Simulation summary

Formula & Case & Functional & Cubic anharmonicity of the forces at classical thermal amplitudes as a percentage of the harmonic term & Four-phonon share of heat-carrying phonon scattering in per cent & Wigner coherence term as a percentage of total κ$_{L}$ \\
\hline
Pd & for T = 300 K & r2SCAN & 18 & 12 & 0.00 \\